Calculated properties

Formula  Symmetry  Case  Method  Lowest Γ-point phonon frequency excluding acoustic modes (imaginary reported as negative) [cm⁻¹]
Tl3AsS3  R3m  +6.75% shear deformation between [0001] and [11-20]  DFT (PBEsol)  24.45
GeS  R3m  -1.5% equibiaxial strain in (0001)  DFT (PBEsol)  114.0
MgSnGe2N4  Cm  -  PET-MAD-S 1.6 (machine-learned potential)  -108.0
antiperovskite Ca3PbO  -  at 2 GPa  DFT (PBE)  98.02
CdHgZnS3  P3m1  -  Stillinger-Weber (force field)  56.36
ordered CuAl0.5Ga0.5O2  P-3m1  -  SevenNet-l3i5+D3(BJ) (machine-learned potential)  57.97
HfTaTiSi6  P2  -  MACE-MPA-0 (machine-learned potential)  110.6
AgSn3  P-6m2  -  DFT (PBE)  24.51
Ta2O5  Cmmm  +2.25% biaxial strain in the (001) plane  PET-MAD-S 1.6 (machine-learned potential)  -118.4
α-CdSO4  Pmn21  -  AM05  58.92
rock salt ScN  Fm-3m  +3% biaxial strain in (001), no Poisson relaxation  DFT-LDA  217.5
Pt2Mo-type VNi2  Immm  -  PET-OMAD-S (machine-learned potential)  186.6